PBEsol on r²SCAN geometries gives the extrinsic stacking fault on (111) in CdSe [F-43m] a step in an electron's potential energy across the fault (going towards the cation face) of 0.045 eV. ωB97X-D3(BJ) gives the transition state of the gas-phase reaction Si(CH3)2(N(CH3)2)2 + B(OH)(OSiH3)2 → Si(CH3)2(N(CH3)2)(OB(OSiH3)2) + HN(CH3)2 (singlet path; second reactant: a molecular model of boron's hydroxyl; surface modeled: silica) a H-N distance (forming bond) of 1.03 Å and a H-N Mayer bond order (forming bond) of 0.87. RPBE ΔSCF on r²SCAN+rVV10 geometries predicts that a P atom (in HP; bonded to H, and to 2 Ru of the surface) of reacted PH3 (split into HP (on Ru) and 2 × H (on Ru)) on pristine RuAl (110) facet (adsorbed at an areal density of 1.00/nm²) (remark: not checked against measurements; other products may be lower) has a core-level P 2p3/2 binding-energy shift (relative to P bonded to 3 H in gaseous PH3, after adding the adsorbate-free surface's work function) of -3.36 eV. GGA-PBEsol predicts that Os₂LuSi₂ [No. 139] (remark: not checked against measurements) has a squared Drude plasma energy (along a) of 21.5 eV² and a squared Drude plasma energy (along c) of 30.2 eV².